Calculated properties

MACE-MPA-0 (machine-learned potential) run on orthorhombic Sb₂O₃ (space group Pccn) finished: heat of formation = -1.50 eV atom⁻¹ [measured: formation enthalpy = -165.4 kcal/mol (orthorhombic)]
MS-B86bl run on monoclinic Zr₈N₃O₂ (space group C2/m) (remark: doubtful: it includes the strain energy of another functional's geometry) finished: heat of formation = -1.59 eV atom⁻¹
HSE06 run on monoclinic Hf₄ZrC₂N₃ (space group C2/m) (remark: doubtful: it includes the strain energy of another functional's geometry) finished: heat of formation = -1.55 eV atom⁻¹
TM run on orthorhombic NbCo₃ (space group Pmmn) (remark: doubtful: it includes the strain energy of another functional's geometry) finished: heat of formation = -0.12 eV atom⁻¹ [measured: NbCo3 (phase not stated): formation enthalpy = -0.153 eV/atom (298 K)]
PBEsol run on trigonal Pt₂ZnGe₂ (space group P-3m1) finished: heat of formation = -0.36 eV atom⁻¹
rMS-RPBEl run on orthorhombic Pb₄Se₃Te (space group Imm2) (remark: doubtful: it includes the strain energy of another functional's geometry) finished: heat of formation = -0.42 eV atom⁻¹
r2SCAN run on PbHgZnS3 (space group C2) finished: heat of formation = -0.50 eV atom⁻¹
HSE06 run on La6Ru2Zn (space group C2/m) (remark: doubtful: it includes the strain energy of another functional's geometry) finished: heat of formation = -0.26 eV atom⁻¹
WC run on orthorhombic perovskite ScVO₃ (remark: doubtful: it includes the strain energy of another functional's geometry) finished: heat of formation = -3.08 eV atom⁻¹
r2SCAN run on SnSi7C8 (space group R3m) finished: heat of formation = -0.14 eV atom⁻¹
r²SCAN+SOC run on cubic BaPdIn (space group P2₁3) finished: heat of formation = -0.67 eV atom⁻¹
PBEsol run on PtN2 (space group Pa-3) (remark: doubtful: two programs disagree under PBEsol) finished: heat of formation = 0.19 eV atom⁻¹
r²SCAN-L run on orthorhombic TiRh₂ (space group Pnma) (remark: doubtful: it includes the strain energy of another functional's geometry) finished: heat of formation = -0.72 eV atom⁻¹
PBEsol run on monoclinic Mg₂Zn₂SnHg₃Te₈ (space group C2) finished: heat of formation = -0.32 eV atom⁻¹
LDA run on hexagonal La₃FeAl₃Si₂ (space group P-62m) (remark: doubtful: it includes the strain energy of another functional's geometry) finished: heat of formation = -0.50 eV atom⁻¹
HSE06 run on rhombohedral Hf₃Ta₄C₇ (space group R-3m) (remark: doubtful: it includes the strain energy of another functional's geometry) finished: heat of formation = -0.89 eV atom⁻¹
LDA run on tetragonal Cs₂OsO₄ (space group I-42m) (remark: doubtful: it includes the strain energy of another functional's geometry) finished: heat of formation = -1.57 eV atom⁻¹
LDA run on Ni12AlSi3 (space group P4/mmm) (remark: doubtful: it includes the strain energy of another functional's geometry) finished: heat of formation = -0.51 eV atom⁻¹
MACE-MPA-0 (machine-learned potential) run on Sc2Co3Au4 (space group Fmmm) finished: heat of formation = -0.37 eV atom⁻¹
PBEsol run on hexagonal TaSnSe₂ (space group P-6m2) finished: heat of formation = -0.67 eV atom⁻¹
LDA run on orthorhombic Ta₂Ni₅ (space group Ibam) (remark: doubtful: it includes the strain energy of another functional's geometry) finished: heat of formation = -0.29 eV atom⁻¹
r2SCAN run on cubic TiRuIrAl (space group F-43m) finished: heat of formation = -1.09 eV atom⁻¹
rev-vdW-DF2 run on monoclinic In₆Ga₂TeSe₅S₂ (space group Cm) finished: heat of formation = -0.48 eV atom⁻¹
MACE-MPA-0 (machine-learned potential) run on TaNbC2 (space group P4/nmm) finished: heat of formation = -0.59 eV atom⁻¹
PBEsol run on rhombohedral Ba₃Be₃As₂PH₃ (space group R3) finished: heat of formation = -0.72 eV atom⁻¹
r2SCAN run on rhombohedral BaAg₂Al (space group R-3m) finished: heat of formation = -0.26 eV atom⁻¹
MACE-MPA-0 (machine-learned potential) run on monoclinic Pd₈Cd₇AuBi₂ (space group C2) finished: heat of formation = -0.26 eV atom⁻¹
PBEsol run on tetragonal CrRh (space group P4/mmm) (remark: doubtful: a missing or small moment may come from starting with too little spin, or none) finished: heat of formation = -0.05 eV atom⁻¹
WC run on orthorhombic KSrBr₃ (space group Cmcm) (remark: doubtful: it includes the strain energy of another functional's geometry) finished: heat of formation = -2.10 eV atom⁻¹
r2SCAN run on monoclinic Y₃Au₄Ga₂ (space group C2/m) finished: heat of formation = -0.90 eV atom⁻¹
MACE-MPA-0 (machine-learned potential) run on K5PtAuO2 (space group P4/mmm) finished: heat of formation = -0.84 eV atom⁻¹
MACE-MPA-0 (machine-learned potential) run on orthorhombic SrPtO₃ (space group Cmcm) finished: heat of formation = -1.66 eV atom⁻¹